## monoclinic Cs2HfCl4Br2 (C2/m, monoclinic)
PET-OMAD-S (machine-learned potential) results
bulk modulus: 12 GPa

## trigonal MgZn5S4Te2 (P3m1, trigonal)
PET-MAD-S 1.6 (machine-learned potential) results
bulk modulus: 60 GPa